Simulation summary

[TASK] an O vacancy with added H near the interface of amorphous Al2O3 on β-Ga2O3(-201), 5.0 Å into the amorphous Al2O3 from interface 1 (remark: one site in one model; the passivant doesn't stay bonded at the defect; the same calculation in HSE06 missed its lab check): (+3/+1) defect level above E_V of β-Ga2O3 = 2.23 eV